{"compound": "m-zirconia", "system": "Ta-Mg pair (Ta_Zr–Mg_Zr), charge -2, spin 1/2, about C1 symmetry, nucleus: Zr with 7 O at 1.98 to 2.37 Å, 3.87 Å from the atom with the most spin", "method": "HSE06", "remark": "hardly checked against measurements for such a metal; the isotropic part is numerically unsure by about 3 MHz; the isotropic part lacks core polarization", "⁹¹Zr isotropic hyperfine coupling constant [MHz]": 4.98}
{"compound": "ordered Hf0.5Zr0.5O2", "space_group": "Pc", "system": "substitutional Rh impurity at the Hf site, polar orthorhombic phase, Hf and Zr in alternate (001) planes, charge -2, spin 1/2, about C1 symmetry, nucleus: Zr with 7 O at 1.96 to 2.29 Å, 3.49 Å from the atom with the most spin", "method": "DD-PBE0 on HSE06 geometries", "remark": "hardly checked against measurements for such a metal; the isotropic part is numerically unsure by about 3 MHz; the isotropic part lacks core polarization", "⁹¹Zr isotropic hyperfine coupling constant [MHz]": 1.42}